Simulation summary

HSE gives the barium beryllium vanadium fluoride BaBe2VF8 (space group R-3) a theoretical smallest direct gap of 4.71 eV.

r2SCAN+U gives the calcium copper nickel fluoride CaCuNiF6 (space group P42nm) a theoretical smallest direct gap of 1.02 eV.